Computed values

Crystal, Symmetry, Functional, Average volume per atom [Å3/atom]
HfZrN2Cl2, R3m, PBE+D3(BJ), 17
Al7Ni, Fmmm, PET-OMat-S (machine-learned potential), 15